Simulation summary

1. Ta2Cr3Fe (space group R-3m, #166): PET-OMat-S (machine-learned potential) (remark: without LO-TO splitting) highest phonon wavenumber at q = 0 (without LO–TO splitting) 365 cm^-1
2. Pb3Te2Br2 (space group C2/m), +0.75% biaxial strain in the (001) plane: r2SCAN energy at which optical absorption first reaches 10 per micrometre 2.033 eV, spectral reflectance at 589 nm 39.59 %, refractive index at 589 nm 4.305, optical constant k at λ = 589 nm 0.600, refractive index at 193 nm 0.914, optical constant k at λ = 193 nm 1.154
3. C2H2N2S2 (space group Pbca), at 1.5 GPa: HISS theoretical min. direct gap 4.147 eV
4. SrAuO2 (space group C2/m, #12), -1.5% uniaxial strain along [010]: PET-OMAD-S (machine-learned potential) atomic volume 15.3 Å³/atom